Simulation summary

Within harmonic transition-state theory on RPBE//rev-vdW-DF2, the reaction Al(CH3)3* → Al(CH3)2* + CH3* on Rh(111) precovered with 1.3 hfac per nm² (1.57 nm² cell, hfac: hexafluoroacetylacetonate) (remark: an adsorbed state may be short-lived; may be too fast, as any rise to the separated fragments isn't counted) is found to have a 200 °C forward rate constant, log10(k/s⁻¹) of 11.6, a 300 °C forward rate constant, log10(k/s⁻¹) of 11.8 and a 400 °C forward rate constant, log10(k/s⁻¹) of 11.9. Within harmonic transition-state theory on rev-vdW-DF2, the dissociation of adsorbed Ir(CH2CCH2)(CO)3 to adsorbed Ir(CO)3 and CH2CCH2 on the Ir(111) surface with CH3C preadsorbed at a coverage of 6.2 nm⁻² (1.61 nm² cell) (remark: this method missed its lab check on clean surfaces' barriers; an adsorbed state may be short-lived) is found to have a 200 °C forward rate constant, log10(k/s⁻¹) of 9.4, a 300 °C forward rate constant, log10(k/s⁻¹) of 10.0 and a 400 °C forward rate constant, log10(k/s⁻¹) of 10.4. Al(CH3)3* dissociation into Al(CH3)2* and CH3* on Cl-precovered Mo(110) (5.3 Cl/nm²) (1.12 nm² cell) was studied in harmonic transition-state theory on optB88-vdW//rev-vdW-DF2 (remark: the same calculation in rev-vdW-DF2 missed its lab check on clean surfaces' barriers; an adsorbed state may be short-lived; the layer rearranges into a higher form than its reference, and a lower one may exist; may be too fast, as any rise to the separated fragments isn't counted), where its 200 °C forward rate constant, log10(k/s⁻¹) equals 12.2, its 300 °C forward rate constant, log10(k/s⁻¹) equals 12.5 and its 400 °C forward rate constant, log10(k/s⁻¹) equals 12.7. the reaction RuO4* → RuO3* + O* on Ru(0001) precovered with 5.9 CH3 per nm² (1.02 nm² cell) was studied in harmonic transition-state theory on rev-vdW-DF2 (remark: this method missed its lab check on clean surfaces' barriers; an adsorbed state may be short-lived; it may split as it lands; may be too fast, as any rise to the separated fragments isn't counted), where its 200 °C forward rate constant, log10(k/s⁻¹) equals 11.7, its 300 °C forward rate constant, log10(k/s⁻¹) equals 11.9 and its 400 °C forward rate constant, log10(k/s⁻¹) equals 12.0.